BaCoTe2O8 in C2/m
functional: PBEsol+U
net magnetic moment: 0.25 μB/atom

Zn2Fe (110) in I4/mmm, tetragonal, 3.6 Å film
functional: DFT (r2SCAN)
net magnetic moment: 0.89 μB/atom

Co2Pt, (001) film, about 11 Å thick, with Ni for the outermost Co
functional: WC
net magnetic moment: 1.16 μB/atom

MnPSe4 in C2/m, sheet, 2 layers
functional: GAM
net magnetic moment: 0.41 μB/atom

Ir3Mn in P63/mmc, hexagonal
functional: SCAN+rVV10
remark: not the ground state
net magnetic moment: 0.51 μB/atom

ScNbCo2 in P4/mmm
functional: DFT-LDA
net magnetic moment: 0.00 μB/atom

V2Ga2O7 in C2/m, monoclinic
functional: DFT (PBEsol)
net magnetic moment: 0.18 μB/atom

AuFe2Zr3, (101) film, about 9 Å thick (on the ordered crystal's own axes), with Ru for the outermost Fe
functional: DFT (PBEsol)
net magnetic moment: 0.05 μB/atom